Calculated properties

| Compound | Space group | Theory | Result |
|---|---|---|---|
| La2PTe | R3m | r2SCAN+rVV10 | perceptual lightness L* 59; colour parameter a* 1; CIE 1976 b* coordinate -5; C* value in CIELAB color space 5 |
| AlCu₂La₂ | C2/c | r²SCAN | interband contribution to ε_2 at 0.5 eV 86; interband contribution to ε_2 at 0.75 eV 51; interband contribution to ε_2 at 1 eV 46; interband contribution to ε_2 at 1.25 eV 38; interband contribution to ε_2 at 1.5 eV 30; interband contribution to ε_2 at 2 eV 19 |
| Br₃Ca₂Cl₄Rb₃ | Immm | HSE06 | calculated band gap 5.69 eV |
| LaRh2GeSi | I4mm | r²SCAN | wavelength of the reflectance dip 530 nm; reflectivity at the dip wavelength 41 % |
| VMo2Cr | F-43m | r²SCAN | enthalpy of formation 0.01 eV per atom |
| Se₂Ti | R-3m | r2SCAN+rVV10 | Bader volume averaged over Ti sites 9.5 Å³; Bader volume averaged over Se sites 31.6 Å³ |
| Rh₃Te₂ | P2₁/m | r²SCAN | closest Rh–Te contact distance 2.53 Å |
| Cs₂Fe₂K₄O₅ | C2/m | r2SCAN+U | ΔE to next VB (same spin) 0.00 eV |
| CsTlB2I8 | R-3 | r2SCAN+rVV10 | cesium 5p occupation number per atom 6.0; occupied Cs 5p band center relative to the valence band maximum -7.34 eV; thallium 6s occupation number per atom 2.0; occupied Tl 6s band center relative to the valence band maximum -4.03 eV; thallium 6p occupation number per atom 0.9; boron 2p occupation number per atom 2.3 |
| In₃TaZr₄ | I4/mmm | r²SCAN | real dielectric function ε_1(633 nm) 3.7; Im(ε) at 633 nm 29 |
| Mo7Cr | R-3m | r²SCAN | resistivity–mean free path product along the worst axis 16.6 ×10⁻¹⁶ Ω m² |
| CaGaPRu₂ | I4mm | r²SCAN | EFG V_zz (P) 3.52 ×10²¹ V/m²; P quadrupolar asymmetry parameter η_Q 0.00 |